Calculated properties

* VCrB2 (Amm2), at 5 GPa: DFT-r2SCAN lowest optical phonon at the zone centre (negative if imaginary) 277.4 cm⁻¹